DFT results

crystal, symmetry, system, method, remark, net magnetic moment [μB/atom]
trigonal Eu4HgSnS6, "P-3m1, no. 164", -, DFT (PBE), -, 2.33
hexagonal ZrCrN2, "P-6m2, no. 187", -, hybrid DFT (HSE06), -, 0.54
orthorhombic calcium ferrite (CaFe2O4), "Cmcm, no. 63", -2% strain applied along the [001] axis, DFT (PBEsol), -, 0.96
tetragonal Ca4Ga2Mn2O11, "P4/mmm, no. 123", -, DFT (PBE), not the ground state, 0.32